Ca$_{6}$MgGa (space group C2/m), substitutional Li on the Ga site ($\mathrm{Li_{Ga}}$), 1 in 4; HSE06 (remark: doubtful); energy of substitution: 0.98 eV
Ag$_{2}$Cu$_{2}$TiS$_{4}$ (space group I$\bar{4}$2m), substitutional Hf on the Ti site ($\mathrm{Hf_{Ti}}$), 1 in 4; LDA (remark: doubtful: it includes the strain energy of another functional's geometry); energy of substitution: 0.12 eV
HfTe (space group P4/nmm), Bi substituting for Hf, 1 in 16; OFR2 (remark: doubtful: it includes the strain energy of another functional's geometry); energy of substitution: 1.92 eV
Zr4RhCu3 (space group R-3m), Au substituting for Rh, 1 in 4; r2SCAN; energy of substitution: 0.89 eV
Pt$_{3}$In$_{4}$ (space group R$\bar{3}$m), substitutional Cd on the In site ($\mathrm{Cd_{In}}$) (7-fold site), 1 in 16; r2SCAN; energy of substitution: 0.43 eV
Hf$_{3}$Rh$_{2}$In$_{3}$ (space group P$\bar{6}$2m), substitutional Ir on the Rh site ($\mathrm{Ir_{Rh}}$), 1 in 6; SevenNet-0 (machine-learned potential); energy of substitution: -0.07 eV
Ag5Cu (space group P-3m1), Mn substituting for Cu, 1 in 4; PBEsol (remark: doubtful); energy of substitution: 0.45 eV
MoNiP (space group Pnma), substitutional Cr on the Mo site ($\mathrm{Cr_{Mo}}$), 1 in 8; vdW-DF-cx (remark: doubtful: it includes the strain energy of another functional's geometry); energy of substitution: 0.17 eV
Ca$_{2}$Au$_{3}$Ga$_{4}$Al (space group C222), substitutional Ge on the Ga site ($\mathrm{Ge_{Ga}}$) (site 2 of 3), 1 in 12; AM05 (remark: doubtful: it includes the strain energy of another functional's geometry); energy of substitution: 0.30 eV
Ba$_{2}$PtSi (space group Amm2), substitutional Zn on the Si site ($\mathrm{Zn_{Si}}$), 1 in 8; PBEsol; energy of substitution: 0.99 eV
InGa$_{5}$Al$_{2}$N$_{8}$ (space group P$\bar{4}$m2), substitutional Si on the N site ($\mathrm{Si_{N}}$) (next to 1 Al and 3 Ga), 1 in 16; LDA (remark: doubtful: it includes the strain energy of another functional's geometry); energy of substitution: 5.86 eV
Gd$_{2}$Ge$_{2}$O$_{7}$ (gadolinium pyrogermanate) (space group P1), substitutional Ga on the Ge site ($\mathrm{Ga_{Ge}}$) (site 4 of 4), 1 in 8; r2SCAN; energy of substitution: 1.67 eV
Sr$_{2}$FeAlO$_{6}$ (space group P4/mmm), substitutional Ge on the Al site ($\mathrm{Ge_{Al}}$), 1 in 4; PBEsol; energy of substitution: 2.05 eV
ilmenite-type zinc metagermanate, substitutional Zr on the Zn site ($\mathrm{Zr_{Zn}}$), 1 in 8; r2SCAN; energy of substitution: -1.93 eV
NiZnAs (space group F-43m), In substituting for Zn, 1 in 8; LDA (remark: doubtful: it includes the strain energy of another functional's geometry); energy of substitution: 0.36 eV
keithconnite (Pd$_{20}$Te$_{7}$), substitutional Zn on the Pd site ($\mathrm{Zn_{Pd}}$) (site 3 of 4), 1 in 20; PBEsol; energy of substitution: 0.03 eV